Simulation summary

crystal	space group	system	theory	result
Ba2VWO6	Fm-3m	element: V	harmonic phonons (r²SCAN+U, with PBE+U's Born charges)	minimum Γ-point optical phonon frequency using r2SCAN with a Hubbard U correction (imaginary modes negative) 122 cm-1; r2SCAN+U maximum zone-center phonon frequency without the nonanalytic correction 731 cm-1; min ωph(q) over cell-doubling q (r2SCAN+U, < 0 if imaginary) 83 cm-1; lowest phonon frequency ω_min in r2SCAN+U (negative if imaginary, otherwise set to 0) 0 cm-1; maximum phonon frequency (r2SCAN+U) 733 cm-1; average vibrational frequency from r2SCAN with a Hubbard U correction 320 cm-1
cobalt(II) chromate	F-43m	-	r²SCAN+U	formation enthalpy -1.50 eV/atom